When the reaction [C4H9O3P]H* + Hf(NMe2)4 → [C4H9O3P]Hf(NMe2)3* + HNMe2 (Hf(NMe2)4 = tetrakis(dimethylamido)hafnium) at a full inhibitor layer of butylphosphonic acid (bound by BuPO3H2 + OH* → PC4H10O3* + H2O; 0.7 per nm²) on methylated amorphous SiO2 with 2.8 Si-CH3/nm² and 1.4 OH/nm² (model of SiOCH) (1.45 nm² surface unit cell) is calculated with HSE06-D3(BJ)//r²SCAN+rVV10 (remark: not checked against measurements; from a constrained structure, not a true saddle; one patch of a glass that a learned potential made; the slab may have a lower form), the transition-state energy relative to the separated reactants is -1.10 eV.